Crystal, Space group, Functional, Lower of the n-type and p-type doping limits [eV]
ZnAlSbTe, "Pmn21, No. 31", "the study of doping limits (r2SCAN, against HSE06's band edges)", 0.03